- Si0.5Ge0.5(100)-(2×1), with one H on each dimer atom, then modified (added HF: 4.9 per nm²), recoil ejection of H from the surface, kick along the outward normal to the H atom, which has 1 H-Ge bond to the surface and lies 0.91 Å below the highest atom, 1.22 nm² cell at 0 K, one trajectory after a recoil of 3.967 eV: r2SCAN molecular dynamics normal kinetic energy of the H atom at 2 fs 3.33 eV, normal kinetic energy of the H atom at 4.31 fs 2.06 eV, normal kinetic energy of the H atom at 7.27 fs 0.99 eV, normal kinetic energy of the H atom at 11.77 fs 0.47 eV, normal kinetic energy of the H atom at 17.25 fs 0.27 eV
- pristine Ge(100) in the p(2×2) buckled-dimer reconstruction after an uptake of 4.7 HCl nm⁻², recoil ejection of H from the surface, single recoil event of 3.377 eV, H knocked outward at 0° to the surface normal, starting 0.50 Å below the highest atom, 1 H-Ge bond to the substrate, 1.28 nm² supercell at 0 K: r2SCAN molecular dynamics normal kinetic energy of the H atom at 2.26 fs 2.22 eV, normal kinetic energy of the H atom at 5.41 fs 0.89 eV, normal kinetic energy of the H atom at 10.36 fs 0.37 eV, normal kinetic energy of the H atom at 17.68 fs 0.18 eV